Simulation summary

| compound | space group | system | method | remark | result |
|---|---|---|---|---|---|
| orthorhombic barium metatitanate | - | Mg replacing Ti (Mg_Ti), 1/8 substitution | r2SCAN+rVV10 | doubtful: the moment doesn't fit the electron count, so bands are partly filled on this k-mesh | net spin moment of the cell 0.747 μB; largest spin moment on one atom 0.090 μB |
| Mg3CaO4 | Cmmm | Bi replacing Ca (Bi_Ca), 1/6 substitution | GGA-PBEsol | - | net spin moment of the cell 1 μB; largest spin moment on one atom 0.158 μB |
| tetragonal SrHfO3 | I4/mcm | Mn substituting for Hf, 1 in 6 | GGA-PBEsol | - | net spin moment of the cell 3 μB; largest spin moment on one atom 2.504 μB |
| Ti3GeO8 | P-4m2 | Nb replacing Ti (Nb_Ti) (site 1 of 2), 1/12 substitution | GGA-PBEsol | doubtful: the k-mesh, or the interpolation on it, may be too coarse | net spin moment of the cell 0.336 μB; largest spin moment on one atom 0.035 μB |
| magnesium orthogermanate | Fd-3m | Bi replacing Ge (Bi_Ge), 1/8 substitution | r2SCAN+D3(BJ)-ATM | - | net spin moment of the cell 1 μB; largest spin moment on one atom 0.180 μB |
| NiWO4 | P2/c | Se substituting for O (next to 1 Ni and 2 W), 1 in 16 | WC | not the ground state | net spin moment of the cell 8 μB; largest spin moment on one atom 1.562 μB |
| W2Se3Te | P-6m2 | neutral W vacancy (site 1 of 3), 36-atom cell | rVV10 | doubtful | net spin moment of the cell 0.257 μB; largest spin moment on one atom 0.057 μB |
| Cs2NaFeBr6 | I4/mmm | Ra substituting for Cs, 1 in 6 | r²SCAN | not the ground state | net spin moment of the cell 14 μB; largest spin moment on one atom 3.984 μB |
| β-Ga2O3 | C2/m | Ni substituting for Ga (6-fold site), 25% Ni | LDA+U | - | net spin moment of the cell 3 μB; largest spin moment on one atom 2.069 μB |
| RuAl2 | I4/mmm | Ta substituting for Ru, 1 in 9 | SOGGA | - | net spin moment of the cell 1.091 μB; largest spin moment on one atom 0.323 μB |
| wolframite-type NiMoO4 | P2/c | Ta substituting for Mo, 1 in 4 | r²SCAN | doubtful | net spin moment of the cell 7.01 μB |
| Fe4ZnMnO8 | F-43m | neutral Mn-on-Fe antisite (Mn_Fe), 28-site supercell | HSE12s | - | net spin moment of the cell 21 μB; largest spin moment on one atom 4.142 μB |
| M-yttrium orthoniobate | - | Co replacing Nb (Co_Nb), 1/4 substitution | PBEsol+U | - | net spin moment of the cell 4 μB; largest spin moment on one atom 2.666 μB |
| BiIn3Se6 | P21/m | Sn substituting for In (site 2 of 3), 1 in 12 | r2SCAN+rVV10 | doubtful | net spin moment of the cell 0.333 μB; largest spin moment on one atom 0.064 μB |
| MnScF5 | C2/c | neutral vacant F site (Va_F) (site 1 of 3), 28-site supercell | r²SCAN | - | net spin moment of the cell 19 μB; largest spin moment on one atom 4.344 μB |
| TiZr2GeO8 | Cmm2 | neutral vacant Zr site (Va_Zr) (site 2 of 2), 24-site supercell | PBEsol+SOC | - | net spin moment of the cell 4 μB; largest spin moment on one atom 0.895 μB; largest orbital moment on one atom, in size 0.002 μB |
| Ta6BaO16 | Amm2 | Ru replacing Ta (Ru_Ta) (site 4 of 4), 8.33% Ru doping | r²SCAN | - | net spin moment of the cell 3 μB; largest spin moment on one atom 1.639 μB |
| BaSi4O9 | P-6c2 | Mn replacing Si (Mn_Si) (6-fold site), 1/8 substitution | GGA-PBEsol | - | net spin moment of the cell 3 μB; largest spin moment on one atom 2.505 μB |
| γ-tellurium(IV) oxide | - | Br replacing O (Br_O) (next to 1 Te), 1/16 substitution | DFT-LDA | - | net spin moment of the cell 1 μB; largest spin moment on one atom 0.295 μB |
| Ni | Fm-3m | Cr substituting for Ni, 1 in 27 | r²SCAN | doubtful | net spin moment of the cell 20.91 μB |
| Zn3CdMg4O8 | Pm | neutral vacant Zn site (Va_Zn) (site 3 of 3), 32-site supercell | DD-RSH-CAM | - | net spin moment of the cell 2 μB; largest spin moment on one atom 0.611 μB |
| Mg2Cd4SeTe5 | Pmm2 | neutral Mg vacancy (site 1 of 2), 24-atom cell | r²SCAN | - | net spin moment of the cell 1.96 μB; largest spin moment on one atom 0.268 μB |
| TaInBaO5 | C2/c | neutral vacant Ba site (Va_Ba), 32-site supercell | GGA-PBEsol | - | net spin moment of the cell 2 μB; largest spin moment on one atom 0.407 μB |
| stannite SnCdCu2Te4 | - | Fe replacing Cu (Fe_Cu), 25% Fe doping | GGA-PBEsol | doubtful: the moment doesn't fit the electron count, so bands are partly filled on this k-mesh | net spin moment of the cell 3.125 μB; largest spin moment on one atom 2.792 μB |
| SrBaS2O8 | P-3m1 | Cl replacing O (Cl_O) (1-fold site), 1/24 substitution | r²SCAN | - | net spin moment of the cell 1 μB; largest spin moment on one atom 0.249 μB |
| BaH4O2Br2 | C2/c | neutral vacant H site (Va_H) (site 2 of 2), 36-site supercell | GGA-PBEsol | - | net spin moment of the cell 1 μB; largest spin moment on one atom 0.308 μB |
| orthorhombic copper metagermanate | Pmma | Bi replacing Ge (Bi_Ge), 25% Bi doping | rVV10 | not the ground state | net spin moment of the cell 2.909 μB; largest spin moment on one atom 0.492 μB |
| Ga2S3 | Cm | Ge substituting for Ga (site 4 of 4), 1 in 12 | mBEEF | - | net spin moment of the cell 1 μB; largest spin moment on one atom 0.200 μB |
| Al2Ga4P3Sb3 | Pm | neutral vacant Sb site (Va_Sb) (next to 1 Al and 3 Ga), 24-site supercell | GGA-PBEsol | doubtful | net spin moment of the cell 0.341 μB; largest spin moment on one atom 0.038 μB |
| K2NiF4-type calcium orthosilicate | I4/mmm | Au replacing Ca (Au_Ca), 1/10 substitution | MS0 | - | net spin moment of the cell 1 μB; largest spin moment on one atom 0.413 μB |
| Ga3In5Se4S4 | P3m1 | neutral vacant Ga site (Va_Ga) (site 2 of 3), 48-site supercell | DFT-LDA | doubtful: the moment doesn't fit the electron count, so bands are partly filled on this k-mesh | net spin moment of the cell 0.527 μB; largest spin moment on one atom 0.074 μB |
| In2YCsBr6 | R3 | neutral vacant In site (Va_In) (site 2 of 2), 30-site supercell | GGA-PBEsol | - | net spin moment of the cell 1 μB; largest spin moment on one atom 0.334 μB |